Simulation summary

We ran DFT (r2SCAN) on CaAgZnAl in F-43m and found that its volume per atom is 19 Å3/atom.